Relaxed structures from a DFT study of a Ga vacancy near the interface of SiO2 on the polar faces of Al0.25Ga0.75N

They can include metastable forms and reference structures, such as a clean host or a free molecule. Learned potentials proposed many of the starting structures, and made any amorphous part.

A periodic cell (Al20Ga58H6N75O73Si33, charge +1), relaxed in r2SCAN:
265
Lattice="11.4786 0 0 -0.4415 11.4701 0 0.8757 -0.6175 24.9292" pbc="T T T"
N 2.297 8.817 0.434
N 8.481 7.155 0.51
N 4.613 11.04 0.589
N 9.393 4.133 0.688
N 6.231 4.866 0.743
N 3.286 5.693 0.721
N 0.15 6.427 0.701
N 5.413 7.904 0.692
N 1.874 0.392 0.848
N 1.024 3.369 0.846
N 10.747 9.539 0.846
N 10.364 1.107 0.938
N 7.215 1.878 0.872
N 4.124 2.668 0.941
N 7.772 10.301 0.856
Ga 10.283 7.687 1.237
Ga 4.084 9.273 1.21
Ga 3.733 0.823 1.304
Ga 11.147 4.677 1.331
Ga 8.018 5.379 1.256
Ga 1.913 7.01 1.258
Ga 7.206 8.491 1.317
Al 1.049 10.04 1.265
Ga 6.78 0.06 1.354
Ga 9.004 2.369 1.406
Ga 2.779 3.947 1.418
Al 5.011 6.145 1.376
Al 9.477 10.828 1.44
Al 0.588 1.629 1.451
Ga 5.897 3.145 1.493
N 10.265 7.691 3.224
N 4.099 9.193 3.223
N 1.094 9.952 3.195
N 6.765 0.058 3.312
N 3.717 0.825 3.279
N 0.621 1.614 3.321
N 11.163 4.661 3.283
N 8.025 5.421 3.252
N 5 6.187 3.284
N 1.964 6.98 3.257
N 7.151 8.458 3.274
N 9.435 10.764 3.321
N 8.966 2.378 3.356
N 5.898 3.178 3.41
N 2.802 3.965 3.357
Ga 1.944 0.296 3.869
Ga 10.319 1.097 3.923
Ga 4.112 2.621 3.943
Ga 1.027 3.408 3.939
Ga 9.386 4.185 3.921
Al 6.311 4.944 3.925
Al 3.255 5.714 3.906
Ga 0.158 6.449 3.872
Ga 8.505 7.19 3.897
Al 5.414 7.955 3.866
Al 2.374 8.726 3.876
Ga 10.778 9.471 3.859
Ga 7.651 10.247 3.917
Ga 4.557 10.988 3.909
Ga 7.198 1.85 3.959
N 1.933 0.298 5.819
N 6.32 4.934 5.83
N 3.229 5.711 5.818
N 5.411 7.985 5.791
N 2.397 8.694 5.809
N 10.764 9.475 5.823
N 10.313 1.078 5.87
N 7.178 1.81 5.897
N 4.106 2.607 5.888
N 0.991 3.412 5.877
N 9.435 4.186 5.874
N 0.174 6.412 5.857
N 8.509 7.209 5.869
N 7.609 10.281 5.907
N 4.58 10.966 5.879
Ga 8.967 2.371 6.44
Al 1.92 6.936 6.416
Ga 1.057 9.989 6.445
Ga 9.434 10.751 6.432
Al 6.726 0.072 6.457
Ga 3.691 0.799 6.489
Ga 0.622 1.589 6.453
Ga 5.883 3.148 6.498
Ga 2.779 3.912 6.463
Al 11.176 4.654 6.457
Ga 8.072 5.418 6.531
Ga 5.003 6.202 6.508
Ga 10.296 7.701 6.458
Ga 7.162 8.464 6.483
Al 4.132 9.214 6.455
N 1.921 6.894 8.32
N 6.715 0.089 8.37
N 3.667 0.83 8.445
N 0.657 1.534 8.395
N 8.965 2.353 8.353
N 2.814 3.858 8.414
N 11.177 4.611 8.353
N 10.259 7.724 8.416
N 4.181 9.162 8.363
N 1.06 10.034 8.413
N 9.418 10.732 8.431
N 5.854 3.175 8.456
N 8.031 5.403 8.503
N 5.067 6.196 8.518
N 7.132 8.476 8.53
Ga 7.607 10.307 8.787
Ga 10.312 1.102 8.929
Ga 0.109 6.412 8.931
Ga 2.382 8.694 8.908
Al 1.946 0.309 9.031
Al 4.119 2.607 8.969
Ga 1.034 3.337 9.043
Ga 9.414 4.109 9.042
Ga 3.273 5.627 9.027
Ga 7.208 1.864 9.052
Ga 8.508 7.199 9.118
Ga 10.781 9.48 9.067
Ga 4.545 10.965 9.107
Al 6.313 4.882 9.157
Al 5.409 7.956 9.166
N 10.346 1.149 10.803
N 4.1 2.612 10.828
N 2.346 8.55 10.83
N 7.35 1.963 10.941
N 11.597 6.433 10.858
N 1.924 0.32 10.986
N 1.004 3.253 11.019
N 9.463 4.04 10.977
N 3.188 5.624 11.029
N 10.863 9.496 11.047
N 4.344 10.831 10.991
N 6.31 4.84 11.127
N 8.519 7.195 11.07
O 7.581 -0.241 11.246
Al 1.848 6.848 11.184
N 5.334 7.964 11.181
Ga 3.79 0.839 11.397
Al 0.556 1.489 11.532
Ga 11.217 4.633 11.542
Al 9.053 2.287 11.581
Ga 5.859 2.919 11.627
Ga 1.232 9.952 11.555
Ga 2.771 3.789 11.675
Ga 8.16 5.282 11.675
Al 3.896 9.22 11.654
Ga 9.831 10.942 11.678
Ga 4.927 6.065 11.823
Ga 10.333 7.691 11.755
Ga 7.086 8.072 11.935
N 7.915 10.841 12.172
O 11.458 0.482 13.03
O 2.555 9.574 13.091
O 5.272 2.019 13.158
H 2.785 3.759 13.194
O 9.266 1.875 13.281
O 11.428 5.19 13.258
H 10.495 7.869 13.268
O 8.732 5.385 13.381
O 7.538 8.763 13.54
O 5.071 6.16 13.652
Si 7.635 10.325 13.923
Si 10.257 0.916 14.117
Si 10.123 5.303 14.19
O 9.045 10.954 14.449
Si 5.273 2.526 14.69
Si 2.918 9.428 14.711
O 6.474 3.63 14.795
O 3.782 8.078 14.798
O 3.836 10.73 14.941
O 6.434 10.735 14.878
Si 4.307 6.556 15.028
O 3.803 3.069 15.068
O 10.147 3.988 15.129
O 3.008 5.575 15.227
O 10.186 6.574 15.223
O 10.947 1.546 15.415
O 1.218 3.53 15.618
Si 5.581 -0.249 15.753
O 5.615 1.352 15.754
Si 2.744 4.06 15.774
O 1.722 9.379 15.78
Si 11.178 3.08 15.951
O 7.853 5.64 15.955
Si 7.216 4.142 16.137
Si 9.026 6.721 16.329
O 5.197 6.589 16.407
O 8.617 8.305 16.473
O 8.229 3.026 16.721
O 10.858 9.731 16.7
Si 0.893 9.369 17.184
O 5.043 10.622 17.242
O 3.058 4.011 17.329
O 6.051 4.29 17.26
Si 9.395 9.443 17.347
O 10.722 3.134 17.513
O 8.457 10.755 17.571
Si 5.682 5.786 17.764
O 9.553 6.286 17.796
O 0.971 7.924 17.947
Si 9.176 3 18.047
O 1.463 10.514 18.204
O 7.008 6.321 18.568
Si 5.397 -0.403 18.818
O 9.003 1.608 18.824
Si 3.181 4.688 18.768
O 4.461 5.69 18.811
O 9.761 8.938 18.845
Si 8.457 0.1 18.939
O 4.437 0.9 18.972
O 8.695 4.2 19.035
O 1.861 5.582 19.031
Si 8.523 5.816 18.963
O 6.881 0.088 19.176
Si 1.386 7.101 19.309
Si 1.697 -0.369 19.725
O 3.402 3.429 19.738
O 4.479 9.777 19.702
O 2.084 1.192 19.903
O 2.637 7.886 19.949
Si 3.581 1.849 19.997
O 11.202 10.836 20.133
Si 9.923 9.86 20.178
O 8.651 10.84 20.241
O 8.971 6.479 20.354
O 11.622 6.939 20.351
Si 3.316 9.16 20.675
O 2.193 10.322 20.787
Si 10.224 7.156 21.121
O 10.021 8.751 21.331
O 4.372 1.845 21.403
O 5.774 -0.297 22.077
O 3.665 8.668 22.194
Si 5.244 1.138 22.548
O 10.15 6.487 22.626
O 5.344 4.161 23.232
O 1.587 7.29 23.212
O 6.141 8.619 23.172
O 6.444 1.914 23.326
O 11.48 4.252 23.287
O 2.747 4.678 23.344
O 10.184 1.891 23.39
O 8.78 4.093 23.38
O 7.401 6.233 23.4
O 1.531 0.854 23.489
O 4.675 6.589 23.535
Si 2.725 8.366 23.51
Ga 6.011 10.359 23.526
O 8.198 -0.578 23.576
O 8.714 8.31 23.585
O 2.024 9.846 23.646
O 10.332 10.322 23.633
O 4.109 0.672 23.692
Ga 7.016 3.688 23.712
Ga 1.186 5.559 23.668
Si 8.954 6.727 23.701
Si 10.205 3.44 23.796
Si 4.198 5.053 23.845
Si 6.148 7.213 23.84
Ga 11.27 0.569 23.883
Si 2.716 -0.068 24.011
Si 8.855 9.837 24.011
H 1.929 2.741 24.749
H 8.059 1.228 24.775
H 11.561 9.013 24.754
H 5.086 2.089 24.855

A periodic cell (Al20Ga58H6N75O73Si33, charge +1), relaxed in r2SCAN:
265
Lattice="11.4786 0 0 -0.4415 11.4701 0 0.8757 -0.6175 24.9292" pbc="T T T"
N 2.316 8.826 0.442
N 8.502 7.162 0.502
N 4.634 11.052 0.604
N 9.412 4.141 0.701
N 3.303 5.701 0.736
N 0.169 6.437 0.717
N 5.43 7.914 0.702
N 6.25 4.876 0.756
N 1.897 0.404 0.855
N 10.382 1.115 0.942
N 7.237 1.887 0.881
N 1.043 3.378 0.858
N 10.769 9.553 0.851
N 7.794 10.309 0.857
N 4.146 2.677 0.955
Ga 10.301 7.702 1.243
Ga 4.103 9.284 1.224
Ga 3.755 0.832 1.323
Ga 11.165 4.687 1.345
Ga 8.039 5.392 1.263
Ga 1.932 7.024 1.27
Ga 7.228 8.5 1.319
Al 1.07 10.052 1.277
Ga 6.805 0.069 1.366
Ga 9.026 2.376 1.421
Ga 2.797 3.956 1.432
Al 5.03 6.157 1.388
Al 9.496 10.839 1.45
Al 0.605 1.637 1.461
Ga 5.921 3.153 1.506
N 10.284 7.713 3.231
N 4.121 9.215 3.238
N 1.112 9.973 3.207
N 6.789 0.074 3.322
N 3.739 0.841 3.298
N 0.637 1.628 3.331
N 11.182 4.678 3.297
N 8.047 5.439 3.26
N 5.02 6.207 3.294
N 1.984 7.003 3.266
N 7.172 8.475 3.276
N 9.454 10.781 3.328
N 8.987 2.389 3.372
N 5.923 3.191 3.424
N 2.82 3.983 3.369
Ga 1.962 0.315 3.884
Ga 10.337 1.105 3.948
Ga 9.403 4.198 3.931
Al 6.331 4.962 3.929
Al 3.273 5.736 3.912
Ga 0.176 6.471 3.876
Ga 8.524 7.214 3.91
Al 5.439 7.978 3.88
Al 2.395 8.75 3.887
Ga 10.793 9.494 3.879
Ga 7.674 10.261 3.937
Ga 4.587 11.008 3.93
Ga 7.221 1.859 3.982
Ga 4.133 2.641 3.951
Ga 1.043 3.421 3.95
N 1.954 0.328 5.835
N 6.338 4.959 5.831
N 3.246 5.744 5.821
N 5.437 8.02 5.804
N 2.418 8.728 5.822
N 10.78 9.509 5.841
N 10.329 1.089 5.896
N 7.202 1.825 5.928
N 4.127 2.636 5.894
N 1.007 3.43 5.888
N 9.452 4.201 5.888
N 0.197 6.44 5.86
N 8.529 7.242 5.878
N 7.632 10.303 5.909
N 4.616 10.999 5.907
Al 1.94 6.971 6.422
Al 6.775 0.078 6.511
Ga 3.715 0.83 6.489
Ga 0.632 1.608 6.478
Ga 8.992 2.384 6.464
Ga 5.906 3.174 6.494
Ga 2.796 3.944 6.458
Al 11.196 4.684 6.454
Ga 8.091 5.451 6.523
Ga 5.025 6.236 6.503
Ga 10.318 7.731 6.464
Ga 7.19 8.51 6.536
Al 4.156 9.246 6.462
Ga 1.072 10.021 6.461
Ga 9.431 10.764 6.497
N 11.196 4.651 8.345
N 1.943 6.943 8.329
N 6.761 0.111 8.437
N 3.688 0.879 8.447
N 0.666 1.561 8.429
N 8.992 2.368 8.392
N 2.828 3.902 8.402
N 10.295 7.756 8.419
N 4.2 9.218 8.378
N 1.086 10.081 8.431
N 5.871 3.218 8.457
N 8.05 5.432 8.487
N 5.081 6.236 8.506
N 7.156 8.508 8.542
N 9.418 10.747 8.471
Ga 0.134 6.445 8.939
Ga 2.401 8.742 8.918
Ga 10.331 1.096 8.985
Ga 7.213 1.907 9.048
Al 4.13 2.66 8.96
Ga 1.048 3.379 9.031
Ga 9.433 4.15 9.021
Ga 3.293 5.67 9.021
Al 1.979 0.354 9.058
Al 6.332 4.937 9.139
Ga 8.538 7.228 9.104
Ga 10.807 9.515 9.079
Ga 7.619 10.324 9.118
Ga 4.562 11.029 9.082
Al 5.432 7.993 9.159
N 4.107 2.707 10.811
N 2.376 8.63 10.848
N 10.343 1.11 10.898
N 9.467 4.082 10.94
N 0.165 6.459 10.871
N 2.002 0.378 11.007
N 7.339 2.133 10.953
N 1.013 3.305 10.982
N 3.221 5.696 11.011
N 4.342 10.928 10.994
N 6.326 4.923 11.111
N 8.576 7.2 11.051
N 10.903 9.53 11.079
Al 1.887 6.914 11.171
N 5.362 8.037 11.165
N 7.794 10.234 11.152
Ga 3.851 0.98 11.543
Ga 11.231 4.662 11.536
Al 0.6 1.548 11.567
Al 9.078 2.351 11.592
Ga 5.826 3.056 11.628
Ga 1.242 10.025 11.587
Ga 9.618 10.826 11.572
Ga 2.765 3.881 11.655
Ga 8.178 5.362 11.662
Ga 7.218 8.377 11.722
Al 3.933 9.265 11.668
Ga 4.962 6.171 11.823
Ga 10.371 7.707 11.756
O 7.01 11.037 12.115
O 5.14 1.945 13.077
O 2.574 9.725 13.094
O 11.747 0.984 13.192
H 2.78 3.821 13.171
O 9.299 2.114 13.289
O 11.372 5.139 13.274
H 10.516 7.852 13.274
O 8.678 5.269 13.385
O 7.464 8.861 13.483
O 4.956 6.022 13.648
O 9.143 11.032 13.634
Si 7.556 10.438 13.675
Si 10.336 1.102 13.972
Si 10.065 5.246 14.202
Si 5.153 2.417 14.65
O 3.414 7.831 14.627
O 6.366 3.512 14.748
Si 2.948 9.361 14.676
O 4.245 10.308 14.832
O 3.673 2.907 15.036
Si 4.137 6.419 14.984
O 6.758 10.961 14.955
O 10.108 3.993 15.213
O 10.089 6.558 15.186
O 2.9 5.385 15.255
O 10.647 1.459 15.51
Si 5.751 -0.352 15.732
O 5.466 1.22 15.679
O 1.114 3.317 15.671
Si 2.63 3.878 15.798
O 1.824 9.545 15.812
O 7.738 5.623 15.893
Si 11.045 2.98 16.018
Si 7.108 4.116 16.071
Si 8.931 6.693 16.293
O 5.039 6.601 16.351
O 8.587 8.288 16.489
O 10.858 9.696 16.634
O 8.113 3.027 16.72
O 5.914 4.292 17.157
Si 0.9 9.395 17.16
O 5.122 10.588 17.236
O 2.976 3.843 17.349
Si 9.407 9.419 17.334
O 10.601 3.091 17.577
O 8.466 10.731 17.579
Si 5.569 5.785 17.688
O 9.445 6.219 17.753
O 0.999 7.925 17.882
Si 9.04 2.986 18.064
O 1.4 10.524 18.227
O 6.899 6.307 18.503
Si 3.11 4.623 18.74
O 4.363 5.657 18.744
Si 5.383 -0.45 18.812
O 8.869 1.593 18.836
O 9.829 8.947 18.827
Si 8.426 0.056 18.948
Si 8.408 5.801 18.932
O 4.431 0.864 18.953
O 8.548 4.184 19.05
O 1.793 5.539 18.961
O 6.86 -0.006 19.229
Si 1.343 7.069 19.25
O 4.425 9.725 19.665
Si 1.678 -0.379 19.756
O 3.386 3.412 19.758
O 2.099 1.17 19.939
O 2.584 7.828 19.945
Si 3.595 1.827 19.993
Si 9.932 9.853 20.18
O 8.647 10.811 20.24
O 11.187 10.859 20.193
O 8.884 6.498 20.301
O 11.552 6.907 20.262
Si 3.278 9.104 20.657
O 2.167 10.272 20.791
Si 10.169 7.131 21.064
O 10.005 8.725 21.314
O 4.42 1.835 21.378
O 5.782 -0.307 22.096
O 3.659 8.624 22.171
Si 5.268 1.141 22.548
O 10.109 6.46 22.568
O 1.58 7.306 23.234
O 6.141 8.624 23.185
O 6.474 1.917 23.318
O 5.35 4.149 23.255
O 11.488 4.274 23.299
O 10.207 1.903 23.397
O 8.794 4.098 23.396
O 2.759 4.685 23.359
O 7.404 6.236 23.407
O 1.549 0.86 23.498
O 4.689 6.586 23.545
Si 2.739 8.368 23.511
Ga 6.03 10.364 23.547
O 8.217 -0.576 23.578
O 8.732 8.313 23.584
O 2.074 9.862 23.643
O 10.35 10.328 23.626
O 4.125 0.706 23.693
Ga 7.032 3.694 23.724
Ga 1.202 5.57 23.686
Si 8.962 6.726 23.688
Si 10.221 3.449 23.809
Ga 11.287 0.574 23.887
Si 4.211 5.054 23.862
Si 6.157 7.218 23.852
Si 2.742 -0.052 24.018
Si 8.876 9.84 24.011
H 8.084 1.237 24.784
H 1.947 2.752 24.761
H 11.583 9.026 24.759
H 5.098 2.095 24.869

A periodic cell (Al20Ga58H6N75O73Si33, charge +2, net moment 1 μB), relaxed in r2SCAN:
265
Lattice="11.4786 0 0 -0.4415 11.4701 0 0.8757 -0.6175 24.9292" pbc="T T T"
N 2.302 8.824 0.447
N 8.486 7.162 0.514
N 4.62 11.049 0.604
N 9.397 4.139 0.705
N 3.289 5.7 0.736
N 0.154 6.435 0.716
N 5.417 7.913 0.706
N 6.235 4.873 0.759
N 1.882 0.4 0.863
N 7.221 1.885 0.887
N 1.029 3.377 0.86
N 10.753 9.549 0.858
N 7.779 10.307 0.866
N 10.368 1.114 0.951
N 4.131 2.676 0.958
Ga 10.287 7.698 1.241
Ga 4.089 9.282 1.217
Ga 3.741 0.83 1.314
Ga 11.151 4.686 1.339
Ga 8.023 5.388 1.259
Ga 1.917 7.02 1.264
Ga 7.212 8.499 1.32
Al 1.055 10.049 1.273
Ga 6.788 0.066 1.361
Ga 9.011 2.375 1.418
Ga 2.783 3.955 1.427
Al 5.015 6.154 1.385
Al 0.592 1.637 1.459
Ga 5.905 3.152 1.506
Al 9.481 10.837 1.45
N 10.269 7.709 3.235
N 4.104 9.21 3.242
N 1.097 9.968 3.209
N 6.773 0.07 3.327
N 3.726 0.837 3.299
N 0.625 1.627 3.335
N 11.168 4.675 3.296
N 8.031 5.435 3.262
N 5.005 6.202 3.297
N 1.969 6.997 3.27
N 7.156 8.472 3.283
N 9.439 10.778 3.336
N 8.971 2.387 3.376
N 5.907 3.187 3.429
N 2.807 3.978 3.371
Ga 1.95 0.31 3.872
Ga 10.325 1.107 3.937
Ga 4.118 2.636 3.946
Ga 1.03 3.422 3.943
Ga 9.39 4.198 3.923
Al 6.317 4.958 3.926
Al 3.258 5.73 3.907
Ga 0.161 6.466 3.871
Ga 8.509 7.207 3.9
Al 5.42 7.971 3.871
Al 2.378 8.744 3.882
Ga 10.781 9.488 3.868
Ga 7.658 10.258 3.928
Ga 4.57 11.003 3.921
Ga 7.204 1.856 3.975
N 1.944 0.322 5.832
N 6.325 4.953 5.836
N 3.23 5.735 5.825
N 5.415 8.008 5.802
N 2.399 8.72 5.827
N 10.767 9.504 5.84
N 10.32 1.093 5.896
N 7.185 1.818 5.93
N 4.113 2.63 5.902
N 0.995 3.431 5.888
N 9.44 4.202 5.885
N 0.177 6.434 5.866
N 8.512 7.232 5.877
N 7.617 10.296 5.923
N 4.599 10.99 5.913
Ga 8.977 2.39 6.443
Al 1.92 6.96 6.414
Ga 1.057 10.019 6.45
Al 6.754 0.075 6.492
Ga 3.7 0.824 6.48
Ga 0.631 1.609 6.459
Ga 5.891 3.17 6.49
Ga 2.781 3.937 6.456
Al 11.18 4.677 6.453
Ga 8.079 5.442 6.522
Ga 5.006 6.224 6.495
Ga 10.299 7.727 6.453
Ga 7.167 8.487 6.502
Al 4.136 9.236 6.45
Ga 9.427 10.767 6.462
N 1.92 6.927 8.329
N 0.678 1.561 8.415
N 8.97 2.376 8.372
N 2.819 3.887 8.412
N 11.18 4.639 8.356
N 10.264 7.762 8.416
N 4.178 9.206 8.378
N 1.066 10.083 8.432
N 6.753 0.089 8.451
N 3.687 0.862 8.459
N 5.867 3.202 8.465
N 8.037 5.424 8.497
N 5.061 6.221 8.512
N 7.123 8.482 8.534
N 9.416 10.761 8.465
Ga 10.33 1.129 8.93
Ga 0.101 6.444 8.922
Ga 2.371 8.73 8.889
Ga 7.214 1.897 9.02
Al 4.125 2.648 8.963
Ga 1.04 3.372 9.035
Ga 9.418 4.14 9.034
Ga 3.272 5.657 9.017
Ga 7.638 10.276 8.957
Ga 4.547 11.007 9.041
Al 1.974 0.349 9.052
Al 6.319 4.927 9.137
Ga 8.515 7.219 9.103
Ga 10.786 9.516 9.071
Al 5.397 7.973 9.154
N 10.391 1.221 10.81
N 4.111 2.701 10.819
N 2.339 8.618 10.815
N 11.588 6.479 10.854
N 2.026 0.365 11.044
N 7.353 2.118 10.963
N 1.015 3.304 11.015
N 9.448 4.069 10.971
N 3.181 5.684 11.021
N 4.287 10.891 11.025
N 6.315 4.913 11.117
Al 1.838 6.902 11.149
N 8.522 7.22 11.052
N 10.866 9.553 11.065
O 7.363 10.135 11.101
N 5.288 7.989 11.178
Al 0.607 1.547 11.547
Ga 11.214 4.676 11.531
Ga 3.847 1.015 11.604
Al 9.11 2.332 11.63
Ga 5.824 3.077 11.629
Ga 1.221 9.994 11.585
Ga 2.756 3.879 11.67
Ga 8.169 5.357 11.669
Al 3.866 9.169 11.713
Ga 9.868 11.026 11.675
Ga 4.92 6.124 11.826
Ga 10.317 7.729 11.758
Ga 7.091 8.224 11.805
N 7.98 10.771 12.129
O 11.494 0.529 13.033
O 5.168 1.932 13.081
O 2.548 9.585 13.089
H 2.812 3.778 13.184
O 9.274 1.861 13.305
O 11.433 5.197 13.251
H 10.484 7.89 13.272
O 8.735 5.333 13.372
O 7.505 8.707 13.519
O 5.042 6.073 13.649
Si 7.683 10.242 13.92
Si 10.277 0.907 14.131
Si 10.125 5.279 14.185
O 9.092 10.914 14.382
Si 5.228 2.45 14.657
O 6.445 3.54 14.706
O 3.707 7.992 14.711
Si 2.917 9.385 14.712
O 3.922 10.628 14.886
O 6.511 10.721 14.881
O 3.763 2.988 15.034
Si 4.276 6.495 15.013
O 10.153 3.952 15.102
O 2.998 5.5 15.242
O 10.169 6.548 15.211
O 10.928 1.506 15.454
O 1.202 3.474 15.611
Si 5.627 -0.318 15.744
O 5.605 1.284 15.7
Si 2.727 3.988 15.781
O 1.738 9.386 15.789
O 7.817 5.609 15.887
Si 11.159 3.053 15.963
Si 7.182 4.109 16.057
Si 8.988 6.688 16.299
O 5.165 6.596 16.384
O 8.598 8.277 16.446
O 8.195 3.01 16.673
O 10.85 9.691 16.674
O 5.991 4.268 17.149
Si 0.882 9.349 17.186
O 5.037 10.584 17.233
O 3.045 3.912 17.331
Si 9.386 9.406 17.329
O 10.681 3.133 17.51
O 8.444 10.717 17.543
Si 5.649 5.752 17.718
O 9.507 6.237 17.762
O 0.971 7.9 17.935
Si 9.127 2.978 18.018
O 1.441 10.499 18.2
O 6.974 6.273 18.526
Si 5.378 -0.437 18.817
O 8.965 1.575 18.773
Si 3.156 4.636 18.755
O 4.437 5.637 18.767
O 9.755 8.907 18.825
Si 8.438 0.064 18.912
Si 8.486 5.779 18.941
O 4.423 0.87 18.967
O 8.634 4.162 19.014
O 1.841 5.545 18.989
O 6.865 0.047 19.159
Si 1.374 7.064 19.295
Si 1.68 -0.399 19.729
O 3.38 3.399 19.747
O 4.456 9.743 19.694
O 2.078 1.157 19.918
O 2.628 7.835 19.948
Si 3.572 1.818 20.003
O 11.183 10.812 20.126
Si 9.908 9.831 20.162
O 8.636 10.812 20.213
O 8.949 6.447 20.324
O 11.602 6.903 20.328
Si 3.297 9.119 20.67
O 2.167 10.271 20.78
Si 10.201 7.124 21.098
O 9.997 8.72 21.311
O 4.376 1.829 21.4
O 5.775 -0.3 22.087
O 3.657 8.645 22.19
Si 5.249 1.138 22.555
O 10.126 6.469 22.608
O 5.342 4.16 23.25
O 1.575 7.3 23.233
O 6.138 8.625 23.186
O 6.45 1.915 23.331
O 11.481 4.259 23.305
O 10.185 1.896 23.407
O 8.781 4.099 23.401
O 2.748 4.683 23.36
O 7.397 6.237 23.412
O 1.536 0.861 23.507
O 4.675 6.592 23.55
Si 2.726 8.368 23.517
Ga 6.019 10.366 23.535
O 8.206 -0.573 23.588
O 8.721 8.313 23.592
O 10.34 10.325 23.639
O 4.117 0.684 23.706
Ga 7.017 3.689 23.72
Ga 1.188 5.566 23.68
Si 8.953 6.728 23.701
O 2.043 9.855 23.656
Si 10.207 3.444 23.81
Ga 11.274 0.573 23.89
Si 4.199 5.057 23.858
Si 6.147 7.218 23.851
Si 2.725 -0.059 24.023
Si 8.863 9.84 24.017
H 8.067 1.236 24.79
H 1.934 2.75 24.763
H 11.566 9.025 24.766
H 5.092 2.095 24.871
